First-principles data

An N atom (bonded to 2 C and Si, and to Si of the surface) of intact adsorbed SiMe3(NMe2) on dried amorphous SiO2, with strained, exposed Si and 1.4 free OH per nm² (coverage 0.69 per nm²) was studied in r2SCAN ΔSCF on r2SCAN+rVV10 geometries (remark: not checked against measurements; one small patch, and a learned potential made the glass; the surface is metastable, as it has a lower form), where its ΔBE(N 1s) vs. N bonded to 2 C and 1 Si in Me3SiNMe2(g) equals 2.39 eV, its N 1s BE shift (initial-state only, vs. N bound to 2 C and Si in TMSDMA gas) equals 3.44 eV and its N 1s binding energy shift due to final-state screening (reference: nitrogen attached to 2 C and one Si in an isolated SiMe3(NMe2) molecule) equals -1.05 eV.